Within r2SCAN, BaCu8As4 (I4/m) is found to have a D_calc of 7.33 g/cm^3, a formation energy ΔEcp relative to the most competing phases of -19 meV/atom, a cohesive energy of 3.71 eV atom⁻¹ and a total density of states (TDOS) at EF of 0.29 per eV per atom.
Within r²SCAN+rVV10, ZnSb₂O₄ (zinc antimonite) (I222) is found to have a D_calc of 5.83 g/cm^3, a formation energy ΔEcp relative to the most competing phases of 50 meV/atom and a cohesive energy of 4.14 eV atom⁻¹.